DFT results

compound, case, theory, remark, stable charge state (EF at VBM of monoclinic ZrO2) [e], q_stable (EF at CBM of m-ZrO2) [e]
interstitial O near the interface of monoclinic ZrO2(001) on amorphous SiO2, "4.1 Å into the amorphous SiO2 from interface 1, bonded to 2 Si at charge 0, bonded to 2 Si at charge -2", HSE06 hybrid DFT, one site in one model; shallow levels aren't counted; includes a wider rearrangement of the stack; the defect moves or rebonds away from this site; its depth differs with its charge, 0.00, -2